Simulation summary

PBE predicts that PtAgCuAl [Pmmm] has a maximum distance from Cu to its first-shell neighbors of 2.858 angstrom.

r2SCAN predicts that orthorhombic CuAl$_{5}$ [No. 59] (3 GPa) has a maximum distance from Cu to its first-shell neighbors of 2.805 angstrom and a volumetric change of -2.944 %.

PBE predicts that orthorhombic NiCu$_{3}$ [No. 47] has a maximum distance from Cu to its first-shell neighbors of 2.594 angstrom.

PBEsol gives monoclinic CuZr [No. 8] (biaxial ε$_{∥}$ = +1.2%, (100) plane) a maximum distance from Cu to its first-shell neighbors of 3.170 angstrom and a (100) out-of-plane strain of -1.847 %.

PBEsol predicts that orthorhombic NbCoCu [No. 74] (biaxial ε$_{∥}$ = +0.8%, (001) plane) has a maximum distance from Cu to its first-shell neighbors of 2.384 angstrom and a (001) out-of-plane strain of -0.829 %.

PBEsol predicts that Co3Cu3Sn2 [Pmm2] (-2.4% uniaxial strain along [100]) has a maximum distance from Cu to its first-shell neighbors of 2.945 angstrom and a mean transverse strain ε$_{trans}$ of 0.834 %.

PBEsol gives orthorhombic MnCu$_{3}$ [No. 65] ([010] axis strained uniaxially by +1.5%) (remark: not the ground state) a maximum distance from Cu to its first-shell neighbors of 2.571 angstrom and a mean transverse strain ε$_{trans}$ of -0.599 %.

r2SCAN gives monoclinic Cu$_{4}$Al$_{3}$ [No. 12] (biaxial ε$_{∥}$ = -2%, (001) plane) a maximum distance from Cu to its first-shell neighbors of 2.684 angstrom and a (001) out-of-plane strain of 2.305 %.

PBE predicts that orthorhombic Cu$_{2}$InGaO$_{4}$ [No. 58] (biaxial ε$_{∥}$ = +2%, (100) plane) has a maximum distance from Cu to its first-shell neighbors of 1.895 angstrom and a (100) out-of-plane strain of -1.662 %.

PBE gives orthorhombic distrontium cuprate (Sr$_{2}$CuO$_{3}$) [No. 71] (biaxial ε$_{∥}$ = -1.6%, (001) plane) a maximum distance from Cu to its first-shell neighbors of 1.985 angstrom and a (001) out-of-plane strain of 1.083 %.

PBEsol gives triclinic CuMnO$_{2}$ [No. 2] a maximum distance from Cu to its first-shell neighbors of 1.824 angstrom.

PBE predicts that orthorhombic RuCoCuAl$_{3}$ [No. 38] ([100] axis strained uniaxially by -2.4%) has a maximum distance from Cu to its first-shell neighbors of 2.934 angstrom and a mean transverse strain ε$_{trans}$ of 0.868 %.

LDA predicts that Co3Cu2 [Immm] (+0.8% uniaxial strain along [100]) has a maximum distance from Cu to its first-shell neighbors of 2.466 angstrom and a mean transverse strain ε$_{trans}$ of -0.255 %.

PBEsol gives orthorhombic Ni$_{3}$Cu$_{3}$Sn$_{2}$ [No. 38] (biaxial ε$_{∥}$ = +2.4%, (001) plane) a maximum distance from Cu to its first-shell neighbors of 2.990 angstrom and a (001) out-of-plane strain of -2.295 %.